Ga2AlAs3 (space group Cm)
functional: DFT (PBE)
smallest first-neighbour distance of arsenic: 2.483 Å
maximum distance from As to its first-shell neighbors: 2.502 Å

In6PAs4Sb (space group Pm)
functional: r2SCAN meta-GGA
smallest first-neighbour distance of arsenic: 2.613 Å
maximum distance from As to its first-shell neighbors: 2.690 Å

In3GaSbAs3 (space group Pm)
functional: DFT (PBE)
smallest first-neighbour distance of arsenic: 2.538 Å
maximum distance from As to its first-shell neighbors: 2.749 Å

monoclinic In4NPAs2 (space group No. 8)
functional: DFT (PBEsol)
smallest first-neighbour distance of arsenic: 2.557 Å
maximum distance from As to its first-shell neighbors: 2.682 Å

monoclinic In2GaAs2Sb (space group No. 8)
functional: r2SCAN meta-GGA
smallest first-neighbour distance of arsenic: 2.456 Å
maximum distance from As to its first-shell neighbors: 2.653 Å

monoclinic Au2BiAsO8 (space group No. 5)
functional: DFT (PBE)
smallest first-neighbour distance of arsenic: 1.786 Å
maximum distance from As to its first-shell neighbors: 1.857 Å

monoclinic In6PAs5 (space group No. 6)
functional: r2SCAN meta-GGA
smallest first-neighbour distance of arsenic: 2.632 Å
maximum distance from As to its first-shell neighbors: 2.656 Å

monoclinic In4Al2N4AsP (space group No. 8)
functional: r2SCAN meta-GGA
smallest first-neighbour distance of arsenic: 2.363 Å
maximum distance from As to its first-shell neighbors: 2.570 Å

monoclinic Bi4AsTe4Cl (space group No. 12)
functional: PBE+D3(BJ)
smallest first-neighbour distance of arsenic: 3.012 Å
maximum distance from As to its first-shell neighbors: 3.023 Å